Computed values

S-substituted monoclinic HfO2(-111) (3.1 O/nm² replaced, initially bare surface), reaction O(surface) + 1/2 S2(g) → S(surface) + 1/2 O2(g), 1.31 nm² surface cell | RPBE//r2SCAN+rVV10 (remark: not checked against measurements) | mean differential reaction energy over the range from zero to this coverage: 1.62 eV